Q: What does DD-PBE0 give for a Cd substitutional on As (site 2 of 2) in orpiment (arsenic trisulfide) (1 in 16)?
A: The computed largest Eg near the Fermi energy is 1.223 eV, the computed occupied-unoccupied gap is 0.972 eV, the M_tot per cell is 1 Bohr magnetons and the highest spin magnetic moment among all atomic sites is 0.279 Bohr magnetons.
Experimentally, undoped As2S3 (monoclinic, P21/c) has a band gap of 2.5 eV.

Task: estimate the HSE result for Ag1 Ga1 Sc1 (100) (Immm, orthorhombic) (6.7 Å film) (remark: doubtful: it includes the strain energy of another functional's geometry).
Answer: surface energy per unit area 1.43 J m-2